## C1 Cr1 Ge1 Mn2 (space group I4/mcm, no. 140)
DFT (PBEsol) results
remark: doubtful
volume per atom: 11 Å³/atom

## C1 N2 Ti3 (space group Cmcm, no. 63)
MACE-MPA-0 (machine-learned potential) results
volume per atom: 10 Å³/atom